Calculated properties

h-BN, complex formed by an aluminum-on-boron substitution and an oxygen-on-nitrogen substitution, at the measured lattice, charge 0, spin 1/2, about Cs symmetry, nucleus: B with 3 N at 1.44 to 1.45 Å, 2.51 Å from the atom with the most spin, mean of 2 alike by r2SCAN on HSE06 geometries (remark: in a test radical the isotropic part was over 25% off the all-electron value) -> ¹¹B isotropic HFCC -0.67 MHz, axial part b of the boron-11 hyperfine tensor (where A∥ = a + 2b) -0.79 MHz